Calculations on B4As2BiSb (space group P-42m, no. 111) with r2SCAN meta-GGA (remark: doubtful: it includes the strain energy of another functional's geometry) yield a formation energy referenced to the P-4m2 phases of B2AsSb and B2AsBi of 3.352 meV atom⁻¹.